## Nb5V3Au4 (space group P1)
r²SCAN results
mean distance from Nb to its 10 nearest neighbours: 2.825 Å